First-principles data

- potassium diiodoargentate in I4/mcm: r²SCAN+rVV10 heat of formation -0.98 eV atom⁻¹